Calculated properties

HSE06 run on Ta16V2N9 [Cm], far pair finished: near-Fermi-level density of states (DOS, window half-width ≈ 0.4 eV) = 0.300 states/eV per atom
optB88-vdW run on Ca2IrCuN [P4/mmm], Sb substituting for Ir, 1 in 6 finished: near-Fermi-level density of states (DOS, window half-width ≈ 0.4 eV) = 0.336 states/eV per atom
HSE06 run on Fe4Sb4Se3S [#1] finished: crystal density = 7.869 g cm⁻³, average nearest-neighbor distance = 2.359 Å, lattice constant a = 6.056 Å, b lattice parameter = 6.100 Å, lattice parameter c = 6.100 Å, average distance d_avg from Se to the 3 nearest atoms = 2.321 Å
r2SCAN run on EuTl3 [#221], (111)-oriented surface, t_film = 8.2 Å (remark: doubtful) finished: near-Fermi-level density of states (DOS, window half-width ≈ 0.2 eV) = 0.963 states/eV per atom
r2SCAN run on hafnium disulphide [#227], (001)-oriented surface, t_film = 10.2 Å finished: electron affinity χ = 5.00 eV
HSE12s run on Ga4Al3AsSb6 [#1] finished: theoretical HOMO-LUMO energy gap ΔE_HL = 0.051 eV
HSE06 run on Al2B6P2Sb5As [#8] finished: near-Fermi-level density of states (DOS, window half-width ≈ 0.4 eV) = 0.054 states/eV per atom
r2SCAN run on Cs2SeF2Cl4 [#139], Cl_i[0], supercell size: 36 atoms finished: net spin magnetization integrated over the cell = 1 Bohr magnetons, max. atomic spin moment m_s = 0.503 Bohr magnetons